First-principles data

| Crystal | Symmetry | Case | Theory | Result |
|---|---|---|---|---|
| Zn4O(AsO4)2 | P21/c, no. 14 | N_O, Wyck. 4e, frac. coords [0.28, 0.18, 0.15] | r2SCAN with HSE06 band edges | zero phonon line (electron capture at charge 0) 2.33 eV; relaxation energy (electron capture at charge 0) 1.08 eV; mean phonon energy (electron capture at charge 0) 56 meV; lower bound on the Huang Rhys factor (electron capture at charge 0) 19.2; classical barrier to nonradiative capture (electron capture at charge 0) 0.36 eV; emission peak if radiative (electron capture at charge 0) 1.25 eV |
| Rb2CuTaSe4 | Fddd, no. 70 | Ta_Cu | r2SCAN+rVV10 with HSE06 band edges | zero phonon line (electron capture at charge +1) 1.74 eV; relaxation energy (electron capture at charge +1) 0.20 eV; emission peak if radiative (electron capture at charge +1) 1.53 eV; emission width at 300 K (electron capture at charge +1) 0.24 eV |